First-principles data

diamond cubic Si (Fd-3m), B_Si-Mn_i complex, charge +1, spin 5/2, about C3v symmetry, nucleus: Mn with 1 B at 2.21 Å and 9 Si at 2.48 to 2.82 Å, part of the defect and with the most spin; PBEsol on HSE06 geometries (remark: transition-metal guests' couplings missed their lab check; the orbital term is left out, and may be large); isotropic hyperfine constant a of ⁵⁵Mn: -65.9 MHz; uniaxial hyperfine parameter b of manganese-55 (defined by A∥ = a + 2b): -0.51 MHz
beta-N4Si3, Mn_Si center, charge +1, spin 1, about Cs symmetry, nucleus: Mn with 4 N at 1.74 to 1.78 Å, part of the defect and with the most spin; DD-PBE0 on HSE06 geometries (remark: transition-metal guests' couplings missed their lab check; the orbital term is left out, and may be large); isotropic hyperfine constant a of ⁵⁵Mn: -85.7 MHz; uniaxial hyperfine parameter b of manganese-55 (defined by A∥ = a + 2b): -31.5 MHz
wurtzite GaN (P63mc), Mn on Ga's site, charge +2, spin 1, about C3v symmetry, nucleus: Mn with 4 N at 1.81 Å, part of the defect and with the most spin; DFT-HSE06 (remark: transition-metal guests' couplings missed their lab check; the orbital term is left out, and may be large); isotropic hyperfine constant a of ⁵⁵Mn: -70.7 MHz; uniaxial hyperfine parameter b of manganese-55 (defined by A∥ = a + 2b): 2.42 MHz
cubic In2O3, Mn_In center, charge 0, spin 2, on the In site with 6 O at a mean 2.19 Å, about C2 symmetry, nucleus: Mn with 6 O at 1.93 to 2.30 Å, part of the defect and with the most spin; DFT-HSE06 (remark: transition-metal guests' couplings missed their lab check; the orbital term is left out, and may be large); isotropic hyperfine constant a of ⁵⁵Mn: -101 MHz; uniaxial hyperfine parameter b of manganese-55 (defined by A∥ = a + 2b): 28.8 MHz
monoclinic HfO2 (P21/c), Mn_Hf center, charge -1, spin 2, about C1 symmetry, nucleus: Mn with 6 O at 1.88 to 2.26 Å, part of the defect and with the most spin; DFT-HSE06 (remark: transition-metal guests' couplings missed their lab check; the orbital term is left out, and may be large); isotropic hyperfine constant a of ⁵⁵Mn: -134 MHz; uniaxial hyperfine parameter b of manganese-55 (defined by A∥ = a + 2b): 30.6 MHz
4H-SiC (P63mc), Mn on Si's site, 4H polytype, charge +1, spin 1, on the hexagonal site of Si, about C3v symmetry, nucleus: Mn with 4 C at 1.91 to 1.92 Å, part of the defect and with the most spin; r²SCAN on HSE06 geometries (remark: transition-metal guests' couplings missed their lab check; may be spin-contaminated; the orbital term is left out, and may be large); isotropic hyperfine constant a of ⁵⁵Mn: -26.6 MHz; uniaxial hyperfine parameter b of manganese-55 (defined by A∥ = a + 2b): 1.07 MHz